Calculated properties

According to LAK on r2SCAN geometries, an In atom (bonded to 5 O at 2.11 to 2.24 Å) (the lower in coupling of 2 such) in amorphous In-Ga-Zn oxide (In:Ga:Zn = 2:1:1) (defect-free, quenched sample 2) (remark: such values missed their lab check, which had only other elements; a learned potential made the glass) has a ¹¹⁵In nuclear quadrupole coupling constant (C_Q) of -167 MHz.
According to DFT-r2SCAN, an O atom (bonded to 1 In, 1 Ga and 1 Zn at 1.84 to 2.08 Å) in a-In–Ga–Zn–O with cation ratio In:Ga:Zn = 1:1:2 (non-defective cell, melt-quench realization 4) (remark: such values missed their lab check; a learned potential made the glass) has a ¹⁷O C_Q of 4.01 MHz and a quadrupole asymmetry parameter η of 0.05.
At the DFT-r2SCAN level, P-3m1 Pt2Al3(01-12) with one adsorbed C atom per cell (surface area per cell: 151 Å²) (remark: not checked against measurements) shows a k∥-conserving fraction of electron reflection of 0.45 and an electron band-switching probability on reflection of 0.56.
According to DFT-r2SCAN, a Zn atom (neighbours O at 1.94, 1.96, 1.98, 2.11 and 2.44 Å; nearest metal Zn at 2.69 Å; 4.85 Å from the defect) at an O vacancy (charge +1; the missing O was bonded to 1 Ga and 2 Zn; nearest metals Zn at 1.4 Å, Ga at 1.8 Å, Zn at 3.0 Å, Zn at 3.3 Å and Ga at 3.4 Å) in amorphous Ga-Zn oxide (Ga:Zn = 1:2) (remark: a learned potential made the glass; this form is never the stable one in HSE06) has a s-projected atomic spin population (PAW sphere) of 0.003 electrons, a p spin population ρp inside the atom's PAW sphere of 0.002 electrons and a net spin of d character in the atom's projector augmented-wave sphere of 0.003 electrons.
At the r2SCAN+rVV10 level, Al/W co-substituted Pca2₁ Hf0.5Zr0.5O2 (Al on 12.5% of cation sites, W on 6.25% of cation sites) (unstressed, disorder represented by a single Hf13Zr13Al4W2O64 quasirandom cell) (remark: not checked against measurements) shows an a-axis lattice constant of 5.276 Å, a b of 4.984 Å and a lattice constant c of 5.030 Å.
At the harmonic transition-state theory on rev-vdW-DF2 level, the reaction Ti(N(CH3)2)4* + H* → Ti(N(CH3)2)3* + HN(CH3)2* on Si-terminated C49-TiSi2(021) (axes a < c < b) (remark: this method missed its lab check on barriers; the saddle is only one stage's, and another may be higher; DFT didn't follow the whole path) shows a log10 of the forward rate coefficient in s⁻¹ per surface site at 200 °C, for unit coverages of the reactants of 3.3, a log10 of the forward rate coefficient in s⁻¹ per surface site at 300 °C, for unit coverages of the reactants of 5.3, a log10 of the forward rate coefficient in s⁻¹ per surface site at 400 °C, for unit coverages of the reactants of 6.6 and a common logarithm of the rate constant of the back reaction in s⁻¹ per site, at 300 °C and unit coverages of -0.8.
At the HSE06+rVV10 on r2SCAN+rVV10 geometries level, isolated Na atom on substrate-free 1H-WS2 single layer with two side-by-side through-thickness S divacancies (adsorption configuration, supercell of 77 atoms excluding the adatom) shows a top filled electronic level, measured from the vacuum level on the side where the atom sits of -5.13 eV and a LUMO level, with the atom-side vacuum level as zero of -4.20 eV.
According to ωB97M(2)//PBE0-D3(BJ), the gas-phase reaction GaH2(OMe) → GaH3 + HCHO (remark: not checked against measurements; the saddle lies below the separated products) has a HTS − H_reactants at 298 K, single step of 145.8 kJ mol⁻¹.